{"formula": "Cu2HgSe2SnTe2", "sg": "Fmm2, No. 42", "case": "uniaxial [010] strain of +1%", "xc": "optB86b-vdW", "DOS within ~0.2 eV of EF [states/eV per atom]": 0.112}
{"formula": "eta-AuSn4", "sg": "Ccce", "case": "+1.6% biaxial strain in the (010) plane, other dimensions held", "xc": "HISS+SOC", "DOS within ~0.2 eV of EF [states/eV per atom]": 0.386, "strain energy per atom [meV per atom]": 5.188, "mean in-plane stress (negative in compression) [GPa]": 2.030}
{"formula": "CdMgTe2", "sg": "P4/mmm, No. 123", "xc": "HSE06 hybrid DFT", "DOS within ~0.2 eV of EF [states/eV per atom]": 0.227, "mean Fermi speed [10⁵ m/s]": 3.613}
{"formula": "GaLaMgPd2", "sg": "I-4m2, No. 119", "xc": "rev-vdW-DF2", "DOS within ~0.2 eV of EF [states/eV per atom]": 0.573}